Simulation summary

Al0.75Sc0.25N, layered hexagonal, buckling suppressed by constraint, cation-site dopants Mg (8.33%) and Ti (8.33%), stress-free, Al28Sc12Ti4Mg4N48 SQS supercell, one configuration
functional: LDA
remark: not checked against measurements
a-axis length: 3.408 angstrom
cell length c: 4.229 angstrom

a-Y2Si2O7, one Ar atom, at one cell's bottleneck, in a ring of 3 Y, 3 Si and 6 O atoms, centred 1.81 Å from the nearest atom of the undisturbed glass, closest contact Ar to O 2.54 Å
functional: transition-state theory on r²SCAN+rVV10
remark: not checked against measurements; a learned potential made the glass; bonds of the glass change; uncertain by an order of magnitude or more; a real film may be far more permeable
decadic logarithm of the gas permeability coefficient in mol·m⁻¹·s⁻¹·Pa⁻¹ for that cell at infinite dilution and 25 °C: -82.3
decadic logarithm of the gas permeability coefficient in mol·m⁻¹·s⁻¹·Pa⁻¹ for that cell at infinite dilution and 200 °C: -57.2
decadic logarithm of the gas permeability coefficient in mol·m⁻¹·s⁻¹·Pa⁻¹ for that cell at infinite dilution and 400 °C: -44.4
decadic logarithm of the gas permeability coefficient in mol·m⁻¹·s⁻¹·Pa⁻¹ for that cell at infinite dilution and 900 °C: -31.6